r²SCAN gives the (110) Ti$_{3}$Fe$_{4}$Ga surface (space group P4/mmm) (6.2-Å-thick slab) (remark: doubtful) a net magnetic moment of 0.5 μB per atom.